First-principles data

| crystal | system | theory | remark | shortest bond from adsorbate P to surface Mo [Å] | longest Mo-P bond length within the adsorbate [Å] | longest F-P bond length within the adsorbate [Å] | Mo-F bond length within the adsorbate [Å] |
|---|---|---|---|---|---|---|---|
| Mo(PF3)6 on Mo(110) with 3.4 preadsorbed I atoms per nm² | 1.75 nm² cell | rev-vdW-DF2 | a ligand is bound by another atom than usual | 2.28 | 2.38 | 1.70 | 2.37 |